Simulation summary

## bare Cu(111) surface, surface Cu atom (bonded to 9 Cu, and to Al of the adsorbate; level with the adsorbate-free surface's top heavy atom; one of 3 alike) beside intact adsorbed AlCl, coverage 1.14 per nm²
r²SCAN ΔSCF on r²SCAN+rVV10 geometries results
remark: its lab check passed, but had no case like this
Cu 2p3/2 BE (vs. EF, one-point calibration to experiment): 933.01 eV
XPS chemical shift of Cu 2p3/2 from the substrate component: 0.20 eV
initial-state part of BE(Cu 2p3/2) − BE(substrate Cu 2p3/2): 0.23 eV
final-state relaxation term in BE(Cu 2p3/2) − BE(substrate Cu 2p3/2): -0.03 eV

## low-density amorphous structure of InGaZnO4 at 5.53 grams per cubic centimetre, Ga atom (neighbours O at 1.86, 1.87, 1.90, 1.95 and 2.17 Å; nearest metal In at 3.04 Å; 2.59 Å from the defect) at interstitial H (charge +1; as a hydroxyl; nearest metals Ga at 2.4 Å, Ga at 2.6 Å, Zn at 2.6 Å, Zn at 2.9 Å and Ga at 3.0 Å)
LAK on r²SCAN geometries results
remark: such values missed their lab check; a learned potential made the glass
NQCC C_Q for Ga-71: 29.3 MHz
electric field gradient asymmetry parameter: 0.06

## hexagonal niobium disilicide (NbSi2) in #180, point defect N_i
PBEsol + defect scattering theory results
remark: not checked against measurements
Δρ0,avg/c in the dilute limit: 48.6 μΩ cm per at.%

## free-standing (-101) slab of monoclinic (P21/c) HfO2 with 5 cation layers, bare
r²SCAN+rVV10 results
remark: this method missed its lab check
bulk-referenced out-of-plane strain between cation planes 1 and 2 (labeled from the surface, two-face average): -9.1 %
bulk-referenced out-of-plane strain between cation planes 2 and 3 (labeled from the surface, two-face average): 0.7 %

## HfZrO4 in Pc, C on O's site, polar orthorhombic phase, Hf and Zr in alternate (001) planes, charge +3, spin 1/2, on the O site with 2 Hf and 2 Zr at a mean 2.19 Å, about C1 symmetry, nucleus: Zr with 6 O at 2.06 to 2.19 Å and 1 C at 2.32 Å, 2.32 Å from the atom with the most spin
r²SCAN on HSE06 geometries results
remark: the isotropic part is numerically unsure by about 3 MHz; the isotropic part lacks core polarization; in a test radical the isotropic part was over 25% off the all-electron value
isotropic hyperfine parameter a for zirconium-91: -1.94 MHz

## sapphire (aluminum(III) oxide), point defect Ni_i, with the pure elements as reservoirs
HSE06 hybrid DFT results
remark: a lower state may be missing; a hybrid suits this metal reservoir poorly; not checked against measurements
formation energy at the VBM for charge state -2: 21.96 eV

## C at the Σ9 (114)[1-10] symmetric tilt grain boundary in bcc Mo, interstitial, 4.75 solute atoms per nm²
LAK + Landauer transport results
remark: the same calculation in r2SCAN missed its lab check on pure metals' clean boundaries
solute contribution to the specific grain boundary resistance: 0.224 fΩ m²
AR: 1.18 fΩ m²
⟨R⟩, average electron reflection probability: 58.3 %
Landauer conductance per unit area: 0.4937 ×10¹⁵ S/m²

## the gas-phase oxidative addition Ru(CO)4 + HCl → RuHCl(CO)4
r²SCAN-D4//ωB97X-D3(BJ) results
remark: the same calculation in ωB97M-V missed its lab check on activation energies; part of the path wasn't followed, so the barrier may be higher
singlet TS enthalpy at 298 K with respect to the isolated reactants: -25.7 kJ/mol

## Ru(EtCp)(dmpd) adsorbed on Ru(0001) precovered with 5.0 H per nm², 1.59 nm² cell, dmpd: 2,4-dimethylpentadienyl
RPBE//rev-vdW-DF2 results
remark: the same calculation in rev-vdW-DF2 missed its lab check on clean surfaces; the search may have missed a lower arrangement of the layer
surface binding energy of the adsorbate, Eb (negative if bound): 0.60 eV
adsorption energy relative to that on the clean surface (positive = destabilized): -0.02 eV

## gas-phase reaction RhI2 → RhI + I
ωB97M(2)//PBE0-D3(BJ) results
remark: not checked against measurements; a ground state's spin is unsure; spin-orbit coupling is treated only roughly
bond dissociation enthalpy (BDE) at 298 K: 193.9 kJ/mol

## an antiparallel bilayer of HfS2 in AbC AcB stacking, under a vertical pressure of 1 GPa, sites lettered from the bottom, anions in capitals
r²SCAN+rVV10 results
remark: not checked against measurements
absolute Γ-point VBM position (referenced to the vacuum above): -6.676 eV
VBM weight on layer 1 from the bottom: 65 %
VBM weight on layer 2 from the bottom: 35 %
conduction band minimum at M relative to the top vacuum level: -5.115 eV
projected weight of the lowest-energy conduction band state on layer 1 from the bottom: 24 %
projected weight of the lowest-energy conduction band state on layer 2 from the bottom: 76 %

## an isolated pair of neutral C and Bi atoms, lowest electronic state found, spin-unrestricted
scalar-relativistic r²SCAN results
mean-square total spin ⟨S²⟩ at a distance of 0.5 Å: 0.75
mean-square total spin ⟨S²⟩ at a distance of 0.6 Å: 0.75
mean-square total spin ⟨S²⟩ at a distance of 0.7 Å: 0.75
mean-square total spin ⟨S²⟩ at a distance of 0.8 Å: 0.75
mean-square total spin ⟨S²⟩ at a distance of 0.9 Å: 0.75
mean-square total spin ⟨S²⟩ at a distance of 1 Å: 0.75

## H-passivated Si(110), reaction SiH3(g) + H* → SiH4(g) (abstraction by a radical) at a surface Si atom, 1.25 nm² cell
r²SCAN+rVV10 results
remark: this method missed its lab check on barriers; no saddle was found; the barrier from the intact adsorbed state is unknown
forward barrier from the beginning of the reaction path: 0.00 eV
ΔE‡_overall, largest rise from any state to a subsequent one, desorption step included: 0.14 eV

## H-covered Ge(111) with one adatom bound to each topmost Ge, etch step (*Ge)SiI3 + I2(g) → *GeI + SiI4(g) (I2 breaking the last Si-Ge back bond), 1.25 nm² cell
HSE06-D3(BJ)//r²SCAN+rVV10 with a ωB97M-V cluster correction results
remark: not checked against measurements
reactant adsorption energy (negative if bound): -0.58 eV
E(separated products) − E(separated reactants): -1.07 eV
adsorbed product complex energy with respect to the isolated reactants: -1.75 eV
energy required to desorb the volatile reaction product: 0.68 eV

## an O vacancy with added NH near the interface of amorphous HfO2 on amorphous InGa3Zn2O8, 0.2 Å into the amorphous HfO2 from interface 1
HISS results
remark: one site in one model; not checked against measurements
EB vs. free NH radical, positive if bound, constant charge 0: 4.77 eV

## reaction Al(N(CH3)2)3* → Al(N(CH3)2)2* + N(CH3)2* on Al-terminated Al3Ta(110)
optB88-vdW//rev-vdW-DF2 results
remark: the same calculation in rev-vdW-DF2 missed its lab check
energy barrier for the surface reaction from the adsorbed initial state: 0.77 eV
transition-state energy relative to the gas-phase reactant: -2.21 eV